{"formula": "ZrTi2O6", "sg": "Pbcn", "xc": "DFT (r2SCAN)", "stabilization energy due to electron self-trapping [eV]": 0.46, "separation between the self-trapped electron level and the bottom of the conduction band [eV]": 1.16, "electron self-trapping energy at a metal or metalloid site [eV]": 0.46}
{"formula": "In2MoO6", "sg": "P4_2/mnm", "xc": "DFT (r2SCAN)", "remark": "no self-trapped carrier was found", "stabilization energy due to electron self-trapping [eV]": 0.00, "electron self-trapping energy at a metal or metalloid site [eV]": 0.00}
{"formula": "BiTa3O9", "sg": "P2_1/m", "xc": "DFT (r2SCAN)", "remark": "no self-trapped carrier was found", "stabilization energy due to electron self-trapping [eV]": 0.00}
{"formula": "MgZrO3", "sg": "R-3", "xc": "DFT (r2SCAN)", "stabilization energy due to electron self-trapping [eV]": 0.71, "separation between the self-trapped electron level and the bottom of the conduction band [eV]": 1.94, "electron self-trapping energy at a metal or metalloid site [eV]": 0.71}
{"formula": "wurtsalt ZnZrN2", "xc": "DFT (r2SCAN)", "remark": "no self-trapped carrier was found", "stabilization energy due to electron self-trapping [eV]": 0.00, "electron self-trapping energy at a metal or metalloid site [eV]": 0.00}